CrPd$_9$Ag$_2$ (No. 123) (magnetic ordering: ferromagnetic) was studied in TPSS, where its electronic DOS in a window of about ±0.4 eV centered on the Fermi energy equals 1.126 states/eV per atom, its spin polarization near the Fermi level equals 21.57 % and its maximum local spin moment equals 2.945 Bohr magnetons. ZrCo2Ge3 (I4/mmm) was studied in PBEsol, where its mean atomic volume equals 14.9 A^3/atom. Within PBEsol, Ti2InN (P63/mmc) (+0.8% biaxial strain in the (10-10) plane) is found to have a mean atomic volume of 14.2 A^3/atom. In experiments on Bi2O3 (phase not stated), the band gap is 2.8 eV (n-type electrode). Within HSE06, epsilon-Bi2O3 (Pccn) (-3.6% biaxial strain in the (001) plane) is found to have a calculated E$_{gap}$ of 2.96 eV. Ca$_2$Cu$_2$AsSb (No. 40) was studied in PBEsol, where its enthalpy of formation equals -0.74 eV atom⁻¹. Within r2SCAN, PbNi2F6 (P-31m) is found to have a mean atomic volume of 14.1 A^3/atom. Within rev-vdW-DF2, In$_3$GaTeSe$_2$S (No. 1) is found to have an enthalpy of formation of -0.46 eV atom⁻¹. Ti3FeAl4 (P4/mmm) was studied in MACE-MPA-0 (machine-learned potential), where its incompressibility equals 132 GPa.